{"compound": "Bi3SbS4Te2", "space_group": "Pm, No. 6", "method": "r2SCAN+D3(BJ)", "bulk modulus K [GPa]": 32}
{"compound": "HfTa2N", "space_group": "P4/nmm, No. 129", "method": "DFT-PBEsol", "bulk modulus K [GPa]": 228}
{"compound": "HfZrSn", "space_group": "I4mm", "method": "PET-OMat-S (machine-learned potential)", "bulk modulus K [GPa]": 104}
{"compound": "ZrNbN2", "space_group": "Pmma, No. 51", "method": "DFT-PBEsol", "bulk modulus K [GPa]": 298}